{"compound": "thermal ALD of Ir on Ir(211) using Ir(hfac)(CO)2 followed by H2", "system": "doses: 10 Pa for 2 s then 100 Pa for 10 s, with 5 s purges, hfac: hexafluoroacetylacetonate", "method": "a mean-field microkinetic model on r2SCAN+rVV10//rev-vdW-DF2 (worse than guessing on published processes)", "remark": "this model missed its lab check; every site acts as a step edge in the model; the precursor already loosens a ligand as it lands; the model has no sink for the precursor's carbon, so any that stays limits growth; no growth of Ir, with solid C favoured; that may be false, as this functional puts deposition too far uphill", "net growth per cycle of iridium at a deposition temperature of 100 °C [atoms/nm²]": 0.0057}